| Formula | Case | Method | Remark | Result |
|---|---|---|---|---|
| amorphous SiO2 with 4.1 OH/nm² | reaction O-H* + Si(nPr)(OMe)3 → O-Si(nPr)(OMe)2* + MeOH (first ligand exchange), surface cell area 1.45 nm² | ωB97M-V//r2SCAN+rVV10 | not checked against measurements; one patch of a glass that a learned potential made | adsorption energy before reaction (negative if bound) -1.47 eV; reaction energy after desorption of the gaseous product, relative to the separated reactants -0.94 eV; energy change from separated reactants to products still adsorbed on the surface -1.43 eV; E_des (product) 0.50 eV |
| Si(111):H (1 H per top Si) | etch step (*Si)3Si• + CF4(g) → (*Si)3SiF + CF3(g) (the dangling bond taking F from CF4), 1.15 nm² supercell | r2SCAN+rVV10 | not checked against measurements | reactant adsorption energy (negative if bound) -0.14 eV; relative energy of the separated products (separated reactants = 0) -0.30 eV; relative energy of the adsorbed product state (separated reactants = 0) -0.49 eV; energy required to desorb the volatile reaction product 0.19 eV |